With HSE06 ΔSCF on r2SCAN+rVV10 geometries, we obtain for a C atom (bonded to 3 F and C; one of 2 alike) of intact adsorbed hexafluoroacetylacetone (enol) on clean Cu2O(111) slab (surface coverage 0.81 nm⁻²) (remark: its lab check passed, but had no case like this; another termination may be more stable; the surface is metastable, as it has a lower form; includes a rearrangement of the slab; at best metastable, as a reacted form is lower; less sure, as electrons probably drifted into a level that the hole pulls down) a C 1s core-level binding energy (CLBE, from the surface's pre-adsorption vacuum level, aligned to one measured peak) of 297.15 eV.
With HISS, we obtain for S on As's site next to interstitial H in zinc-blende GaAs (F-43m) (net spin 0 μB at charge +2 and 1 μB at charge +1, in a metastable form at charge +2) (remark: one charge is never the lowest (negative U); the pair isn't bound at some charges; such values missed their lab check) a vertical emission energy for radiative electron capture at charge state +2 of 0.37 eV and a vertical optical transition energy for hole ionization at q = +2 of 1.35 eV.
Calculations on a substitutional F impurity at the O site (FO) in zircon-type ZrSiO4 (charge 0, spin 1/2, about Cs symmetry, nucleus: Si with 4 O at 1.62 to 1.63 Å, 3.54 Å from the atom with the most spin) with PBEsol on HSE06 geometries (remark: this charge is never the stable one; the isotropic part lacks core polarization) yield a ²⁹Si isotropic hyperfine coupling constant of -9.23 MHz and an axial component b of the ²⁹Si hyperfine tensor (A∥ = a + 2b) of -0.68 MHz.
Calculations on the reaction O-W(NtBu)2(NMe2)* + NH3 → O-W(NtBu)2(NH2)* + HNMe2 (co-reactant's ligand exchange; following O-H* + W(NtBu)2(NMe2)2 → O-W(NtBu)2(NMe2)* + HNMe2; the grafted W is bonded to one O of the surface) on hydroxylated α-cristobalite SiO2(101) (single silanols, 4.9 OH/nm²) (calculated in a cell of 1.63 square nanometers) with r2SCAN+rVV10 yield an outward dipole moment change Δμ per cell after the reaction step, relative to the surface before it, excluding any gas-phase product of 0.13 e Å.
With r2SCAN+rVV10 + harmonic transition-state theory on rescaled r2SCAN geometries and vibrations, we obtain for Cl migration by the interstitial mechanism in V (Im-3m) (remark: not checked against measurements; run without spin, though r2SCAN would give the crystal moments) a log10 of the diffusion coefficient in m²/s at 100 °C of -16.3, a log10 of the diffusion coefficient in m²/s at 400 °C of -12.1, a log10 of the diffusion coefficient in m²/s at 800 °C of -10.1, a diffusion Ea (local Arrhenius slope, 400 °C) of 0.71 eV and a log10 D0 (D0 in m²/s, T = 400 °C) of -6.8.
Calculations on an O atom (bonded to 1 In and 2 Ga; 3.45 Å from the defect) at an O vacancy holding one H (charge +1; as H on metal; the missing O was bonded to 1 In and 2 Ga; nearest metals Ga at 1.6 Å, In at 2.1 Å, Ga at 2.1 Å, In at 3.5 Å and Ga at 3.7 Å) in amorphous In-Ga oxide (In:Ga = 1:1) with r2SCAN (remark: not checked against measurements; a learned potential made the glass; without the cell's charged background, about 0.2 eV higher per unit of positive charge; with the core hole its sign may differ) yield an O 1s XPS binding energy shift (initial-state approximation) referenced to the mean of all O sites in the defect-free film of 0.33 eV and an initial-state O 1s core-level shift (CLS) from the same atom's binding energy in the pristine structure of 0.03 eV.
Calculations on a substitutional Be impurity at the Hf site (BeHf) in monoclinic HfO2 (charge -1, spin 1/2, about C1 symmetry, nucleus: O with 3 Hf at 2.05 to 2.10 Å, 2.83 Å from the atom with the most spin) with HSE06 (remark: this charge is never the stable one) yield a p contribution to the site's PAW-sphere spin magnetisation of 0.010 electrons.
With r2SCAN with HSE06 band edges + a polaron self-interaction correction, we obtain for a substitutional B impurity at the Si site (BSi) in 3C-SiC (remark: may be too deep; this method missed its lab check) a (0/-1) thermodynamic transition level above the valence band edge of 0.47 eV and a (0/-1) thermodynamic transition level below the conduction band edge of 1.76 eV. In experiments on SiC (3C, F-43m), the defect level above the valence band is 0.3 eV (for B, acceptor, shallow level) and the defect level above the valence band is 0.73 eV (for B, acceptor, deep level).
With r2SCAN molecular dynamics, we obtain for a recoiling Sb atom in GaSb (F-43m) (bonded to 4 Ga, 144-atom cell at 0 K, kicked about 3° off [111], 68° from pointing at a bonded neighbour, on a line that passes 2.3 Å from the Ga atom 4.5 Å ahead, one trajectory after a recoil of 11.9 eV) a PKA kinetic energy at t = 78.29 fs of 3.23 eV, a PKA kinetic energy at t = 115.92 fs of 1.15 eV, a PKA kinetic energy at t = 175.92 fs of 0.57 eV, a PKA kinetic energy at t = 258.42 fs of 0.20 eV, a PKA kinetic energy at t = 385.92 fs of 0.33 eV and a PKA kinetic energy at t = 573.42 fs of 0.08 eV.
Calculations on one impact of a neutral 25 eV F atom on Si(100)-(2×1), with one Br on each dimer atom (incident along the normal, on a line that passes 0.93 Å from Br 2.1 Å above the top and 0.70 Å from Si at the top, slab at 0 K, at the moment of the greatest force on the projectile) with r2SCAN (remark: not checked against measurements; one trajectory, not a mean) yield a potential energy U, with U = 0 for the slab at rest and the projectile infinitely far away of 13.04 eV.
Calculations on the recoil ejection of Al(OH) from the surface of hydroxylated α-Al2O3(0001), with 5.1 terminal OH and 5.1 bridging OH per nm² (Al(OH) with 3 Al-O bonds to the surface given 14.98 eV of translational energy straight out along the normal, its Al starting 2.31 Å under the highest atom, single run in a 1.37 nm² cell at 0 K) with r2SCAN molecular dynamics yield a vertical displacement of Al(OH) at 108.79 fs of 3.50 angstrom.
Calculations on a substitutional Cr impurity at the Si site (CrSi) in zinc-blende SiGe (an ordered alloy, charge 0, spin 1, about Td symmetry, nucleus: Si with 4 Ge at 2.39 to 2.40 Å, 3.92 Å from the atom with the most spin, mean of 12 alike) with r2SCAN on HSE06 geometries (remark: may be spin-contaminated; the isotropic part lacks core polarization) yield a ²⁹Si isotropic hyperfine coupling constant of -7.63 MHz and an axial component b of the ²⁹Si hyperfine tensor (A∥ = a + 2b) of 0.40 MHz.
With PBEsol, we obtain for Zr diffusion along the coincidence interface of Rh(111) with O-terminated α-quartz SiO2(0001) (lattices matched 13:4 by surface cells, in-plane rotation 13.9°, SiO2 lattice strained to fit by -1.5% and -1.5%) (remark: the same calculation in r2SCAN missed its lab check; an idealized interface; metastable, as the host can rebuild around the defect) a segregation energy from the energetically most favorable site in bulk rhodium (negative if exothermic) of -3.65 eV.
Calculations on Si-O bond breaking by HF(aq) in SiGe modeled as a Si(GeH3)3-OH cluster (3 added explicit waters, c(etchant) = 1 mol/L, along the associative path) with ωB97M-V/C-PCM//B3LYP-D4 (remark: this method missed its lab check) yield a Δ‡G at 25 °C (greatest increase from the reactants or any preceding local minimum) of 70.7 kJ/mol and a log10 of the per-bond transition state theory rate in s⁻¹ at 25 °C in 1 M etchant of 0.4.
Calculations on an O atom (bonded to 1 In, 1 Ga and 1 Zn; 2.92 Å from the defect) at an O vacancy (charge +2; the missing O was bonded to 1 Ga and 3 Zn; nearest metals Ga at 1.8 Å, Zn at 2.0 Å, Zn at 2.3 Å, Zn at 2.5 Å and Ga at 2.9 Å) in amorphous In-Ga-Zn-O (In:Ga:Zn = 1:1:4) with r2SCAN (remark: such values missed their lab check; a learned potential made the glass) yield a C_Q (e²qQ/h) of ¹⁷O of 5.09 MHz and an asymmetry parameter of the nuclear quadrupole interaction of 0.19.
Calculations on SiH4 on Ru/Si-terminated RuSi(110) (CsCl type) with 7.2 Cl/nm² precoverage (0.97 nm² of surface per periodic cell) with rev-vdW-DF2 (remark: the surface itself rearranges; the layer rearranges into a higher form than its reference, and a lower one may exist) yield a q_ads (Bader) of 0.17 e, a ΔWF on adsorption of -0.16 eV and an ω_max of the adsorbate (harmonic) of 2227 cm^-1.
Calculations on gaseous VCp(OH) (name: (cyclopentadienyl)(hydroxo)vanadium) with binary-encounter-Bethe (BEB) theory on G0W0 levels//ωB97X-D3(BJ) (remark: not checked against measurements) yield a ⟨σ_ion v⟩ for Maxwellian electrons at kT_e = 2 eV of 9.4e-16 m³/s, a ⟨σ_ion v⟩ for Maxwellian electrons at kT_e = 3 eV of 5.7e-15 m³/s, a ⟨σ_ion v⟩ for Maxwellian electrons at kT_e = 5 eV of 3e-14 m³/s and a ⟨σ_ion v⟩ for Maxwellian electrons at kT_e = 10 eV of 1.4e-13 m³/s.
With r2SCAN ΔSCF on r2SCAN+rVV10 geometries, we obtain for an N atom (bonded to 2 C and Ti; one of 2 alike) of intact adsorbed Ti(NMe2)4 on bare Al(111) (coverage 0.91 per nm²) (remark: its lab check passed, but had no case like this; partly dissociated, with a bond stretched by over 18%; the hole is probably overscreened in this small cell) a N 1s BE (vs. EF, one-point calibration to experiment) of 398.36 eV.
With ωB97M-V/C-PCM//B3LYP-D4 with no outer waters and a literature proton hydration energy, we obtain for the aqueous equilibrium [Ru(CH2N5)(H2O)5]⁺ ⇌ [Ru(CH2N5)(OH)(H2O)4] + H⁺ (ligand, in any protonation state: 5-aminotetrazolate) (remark: the same calculation in ωB97M-V/SMD missed its lab check) a −log Ka at 25 °C of 10.3.
Calculations on perovskite PbTiO3 ((111) film at -2% biaxial strain, space group P1, pseudocubic axes a ≤ b ≤ c, single domain at 0 K and fixed strain) with PBEsol (remark: the same calculation in r2SCAN+rVV10 missed its lab check; functionals give different space groups; the field probably drives it into or near another form; the cell is polar, so this may be a frozen ferroelectric's response) yield an out-of-plane dielectric constant between fields of ±1 MV/cm of 108, an induced polarization along the film normal at E = 1 MV/cm (stiffer bias polarity) of 6.41 μC cm⁻² and an energy-storage density W at 1 MV/cm normal to the film in the stiffer sense of 2.93 J/cm³.
With transition-state theory on RPBE with PBEsol's prefactor, we obtain for a single Fe adatom at a close-packed step of Rh(100) (remark: the same calculation in r2SCAN+rVV10 missed its lab check on barriers) a hopping rate per path along the step edge, at its foot, at 25 °C of 200 s⁻¹, a hopping rate per path along the step edge, at its foot, at 100 °C of 26000 s⁻¹, a hopping rate per path along the step edge, at its foot, at 250 °C of 6.6e+06 s⁻¹ and a hopping rate per path along the step edge, at its foot, at 400 °C of 1.4e+08 s⁻¹.
Calculations on gaseous AsH(NEt2)2 (name: bis(diethylamino)arsine) with ωB97M-V without VV10//ωB97X-D3(BJ) (remark: not checked against measurements) yield a mean static electronic polarizability ⟨α⟩ of 22.1 Å^3.
With rev-vdW-DF2, we obtain for CH3 on the Co/Si-terminated (100) surface of CoSi at an initial N coverage of 6.8 atoms nm⁻² (1.17 nm² of surface per periodic cell) (remark: the surface itself rearranges; the layer rearranges into a higher form than its reference, and a lower one may exist; the layer has a lower arrangement that the search missed; may include a further rebuilding of the surface) a q_ads (Bader) of -0.62 e, a ΔWF on adsorption of -0.53 eV and an ω_max of the adsorbate (harmonic) of 3041 cm^-1.
With PBEsol, we obtain for diffusion of the interstitial C along the Σ3 (112)[1-10] symmetric tilt grain boundary in L12 Al3Sc (remark: not checked against measurements) an E_seg relative to the same defect in bulk Al3Sc (negative = bound) of -0.71 eV.
With RPBE//rev-vdW-DF2, we obtain for the reaction HCOOH* → HCOO* + H* on Mo(110) precovered with 2.7 N(CH3)2 per nm² (1.12 nm² cell) (remark: not checked against measurements) a ΔEr (each adsorbed species calculated separately) of -1.41 eV.
With r2SCAN, we obtain for cleavage fracture on (0001) planes in hexagonal Sc (#194) (cut across the 2.59 Å interlayer gap) (remark: a lower, probably false magnetic state was set aside) a cleavage stress σ at an opening of 1.05 Å (unrelaxed) of 11.4 GPa, a cleavage stress σ at an opening of 1.4 Å (unrelaxed) of 10.4 GPa, a cleavage stress σ at an opening of 1.9 Å (unrelaxed) of 8.22 GPa, a cleavage stress σ at an opening of 2.6 Å (unrelaxed) of 5.33 GPa and a cleavage stress σ at an opening of 3.6 Å (unrelaxed) of 2.24 GPa.
With r2SCAN, we obtain for an O atom (bonded to 2 In and 1 Ga; to 3 In and 1 Ga without the defect; 2.90 Å from the defect) at an O vacancy holding two H (charge +2; as one H on metal and a hydroxyl; the missing O was bonded to 3 In; nearest metals In at 2.1 Å, In at 2.1 Å, In at 2.2 Å, In at 3.0 Å and In at 3.5 Å) in amorphous In-Ga-Zn-O (In:Ga:Zn = 4:1:1) (remark: not checked against measurements; a learned potential made the glass; the structure isn't a minimum in HSE06; without the cell's charged background, about 0.2 eV higher per unit of positive charge; with the core hole its sign may differ) an O 1s XPS binding energy shift (initial-state approximation) referenced to the mean of all O sites in the defect-free film of 0.57 eV and an initial-state O 1s core-level shift (CLS) from the same atom's binding energy in the pristine structure of 0.06 eV.
With r2SCAN, we obtain for a C dangling bond (backed by three Si) with added NH2 near the interface of Al2O3 on 4H-SiC(0001) (1.1 Å into the 4H-SiC from interface 2, the C face, (000-1), of 4H-SiC against Al2O3) (remark: one site in one model; the site was built around H, so may be tight; a lower structure may be missing; the passivant also bonds to other atoms; its depth differs with its charge; not checked against measurements) a NH2-radical binding energy (bound if >0), q = 0 before and after binding of 1.95 eV, a binding energy (positive if bound) relative to a free NH2 radical (Fermi level at the VBM of 4H-SiC) of 1.95 eV, a binding energy (positive if bound) relative to a free NH2 radical (Fermi level at mid-gap of 4H-SiC) of 1.59 eV and a binding energy (positive if bound) relative to a free NH2 radical (Fermi level at the CBM of 4H-SiC) of 0.29 eV.
With HSE06, we obtain for Ga on Si's site near the interface of Si3N4 on the polar faces of Al0.25Ga0.75N (1.7 Å into the amorphous Si3N4 from interface 1, the metal face, (0001), of Al0.25Ga0.75N against Si3N4, at a site bonded to 4 N) (remark: one site in one model) an integrated spin density in charge state +1 of 0.00 Bohr magnetons, a Ga–N bond length, the shortest bond of the Ga atom, in charge state +1 of 1.812 angstrom and an IAO charge of the Ga atom, charge state +1 of 0.93 e.
Calculations on the oxidative attack of peroxyacetic acid on the Si-C bond of Si(OH)F2-CH3 (a low-k organosilicate cluster model) in aqueous solution (microsolvated by 3 additional H2O, c(etchant) = 1 mol/L, oxidation in multiple steps) with PBE0-D3(BJ)/SMD//B3LYP-D4 (remark: this method missed its lab check) yield a G(reactant complex) − G(separated reactants) at 25 °C of 19.3 kJ/mol, a Gibbs energy of the first transition state relative to the separated reactants (2 Si-O bonds form and 3 H transfers, 25 °C) of 98.1 kJ/mol, a G(adduct intermediate) − G(separated reactants) at 25 °C of 57.5 kJ/mol, a Gibbs energy of the second transition state relative to the separated reactants (C-O forms, Si-C breaks and O-O breaks, 25 °C) of 120.8 kJ/mol and a product-complex free energy at 25 °C, referenced to the free reactants of -314.6 kJ/mol.
Calculations on a B interstitial (B_i) in hexagonal Pd2Si (#189) (energetically preferred site, relative to α-B (rhombohedral)) with r2SCAN+rVV10 on rescaled r2SCAN geometries (remark: not checked against measurements) yield an energy of solution ΔE_sol (ZPE not included) of 1.00 eV.
Calculations on a single Nb adatom on bare InP(110) with PBEsol (remark: the same calculation in r2SCAN+rVV10 missed its lab check on metal adatoms; the adatom is only metastable, as it can enter the surface; the adatom is metastable, as it's lower once it enters or rearranges the surface; it lies within the top layers, so is no ordinary adatom) yield an E_ads (vs. isolated atom, negative = bound) of -5.419 eV.